r2SCAN predicts that a (011)-oriented orthorhombic ZrMoMn surface (Cmcm) has a work function of 3.7 eV.
r2SCAN predicts that a (111)-oriented cubic Tm4Ir7Ge6 surface (Im-3m) has a surface energy of 1.8 J/m2.